Simulation summary

[DFT (PBEsol)] Hf₄IrAs (#124): lowest optical phonon frequency at Γ (imaginary shown as negative) = 72.30 cm^-1
[r²SCAN+rVV10] Ca2Ni2OF11 (P1), close pair: total magnetic moment per cell = 2 Bohr magnetons, largest local spin magnetic moment μ_spin = 0.858 Bohr magnetons, defect–defect interaction energy (negative if attractive) = -0.010 eV
[HSE06 hybrid DFT] La₂AgIr₃Ge₄ (#21), neutral native La interstitial (Laᵢ), 30-atom cell, from the pure elements (remark: doubtful: it includes the strain energy of another functional's geometry): energy of formation = 3.86 eV
[DFT (PBEsol)] CrFeCoGa (#216), (1 1 0) surface, 4.0 Å film: surface energy σ = 2.24 J/m²
[r²SCAN+SOC] TaNb6Mo2 (C2/m), (100) surface, 9.7 Å film: WF = 3.77 eV
[r²SCAN+rVV10] Li2ZnSnSe4 (Pc), Ag substituting for Li (site 1 of 2), 1 in 8 (remark: doubtful: it includes the strain energy of another functional's geometry): substitution energy = 2.10 eV
[AFQMC] CsCaHCl₂ (#123): E_coh per atom = 3.475 eV/atom
[revTPSS] CoRhAs₂S₂ (#4) (remark: doubtful: it includes the strain energy of another functional's geometry): ΔEf = -0.52 eV/atom